Calculated properties

LAK on r2SCAN geometries predicts that an In atom (bonded to 5 O; to 6 O without the defect; 2.52 Å from the defect) at an O vacancy (charge 0; the missing O was bonded to 1 In, 1 Ga and 2 Zn; nearest metals Ga at 1.8 Å, Zn at 1.9 Å, Zn at 2.4 Å, In at 2.5 Å and In at 3.4 Å) in a-InGaZnO (In:Ga:Zn = 3:1:2) (remark: such values missed their lab check, which had only other elements; a learned potential made the glass) has a quadrupole coupling C_Q of ¹¹⁵In of 330 MHz.
B2GP-PLYP-D3(BJ)//ωB97X-D3(BJ) predicts that the gas-phase dissociative ionization e⁻ + HfCp2H → HfCp2 + H⁺ + 2 e⁻ (remark: not checked against measurements; a ground state's spin is unsure) has a thermochemical threshold energy at 0 K of 16.91 eV.
transition-state theory on RPBE//r2SCAN+rVV10 gives the reaction O-H* + O-SiH3* → (O)2SiH2* + H2 (later ligand exchange; following O-H* + SiH3(NiPr2) → O-SiH3* + HNiPr2; the grafted Si is bonded to one O of the surface) on a-InGaZnO₄ surface, OH coverage 6.9 nm⁻² (1.16 nm² simulation cell) (remark: r2SCAN+rVV10 missed its lab check on barriers; a higher saddle may lie on the way; may be largely strain; one patch of a glass that a learned potential made) a log10 of the rate constant of crossing the barrier in s⁻¹ (100 °C) of -6.4, a log10 of the rate constant of crossing the barrier in s⁻¹ (200 °C) of -2.7, a log10 of the rate constant of crossing the barrier in s⁻¹ (300 °C) of -0.3 and a log10 of the rate constant of crossing the barrier in s⁻¹ (400 °C) of 1.4.
optB88-vdW//rev-vdW-DF2 gives the reaction Al(CH3CH(CH2)CH3)3* + IrF6* → Al(CH3CH(CH2)CH3)3F* + IrF5* on Al/Ir-terminated IrAl(110) (remark: this method puts whole depositions too far uphill; the surface itself rearranges; a bond is so stretched that an adsorbate may be little more than its pieces) a reaction energy (each species adsorbed separately) of -2.78 eV.
r2SCAN+rVV10 gives the added Ru atom (originally bonded to 3 Ru) on adatom-bearing Ru(0001) (in-plane supercell area: 1.57 nm2) a Bader charge of the Ru atom of 0.00 e and a length of the Ru atom's shortest bond to the surface of 2.41 Å.
transition-state theory with Eckart tunneling on PBE0-D3(BJ)//ωB97X-D3(BJ) predicts that the gas-phase ligand exchange Ga(C2H5)3 + SiH2Cl2 → Ga(C2H5)2Cl + SiH2ClCH2CH3 (remark: not checked against measurements) has a log10 of the rate constant in cm³ molecule⁻¹ s⁻¹ (100 °C, high-pressure limit) of -26.4, a log10 of the rate constant in cm³ molecule⁻¹ s⁻¹ (200 °C, high-pressure limit) of -24.1, a log10 of the rate constant in cm³ molecule⁻¹ s⁻¹ (300 °C, high-pressure limit) of -22.6 and a log10 of the rate constant in cm³ molecule⁻¹ s⁻¹ (400 °C, high-pressure limit) of -21.5.
r2SCAN+rVV10 gives layered hexagonal AlN doped with 41.7 cat% Sc, held flat (on a wurtzite-phase (0001) template at -1% epitaxial strain, single quasirandom Al₂₈Sc₂₀N₄₈ supercell) (remark: not checked against measurements) an energy relative to the wurtzite film of 235.5 meV per formula unit.
r2SCAN predicts that Mo (space group Im-3m) (in shear on (110) along [1-11], other stresses relaxed) has a volume change (at 1.4% shear strain) of 0.0 %, a volume change (at 3.5% shear strain) of 0.1 %, a volume change (at 7% shear strain) of 0.2 %, a volume change (at 10.5% shear strain) of 0.5 %, a volume change (at 14% shear strain) of 0.8 % and a volume change (at 17.5% shear strain) of 1.2 %.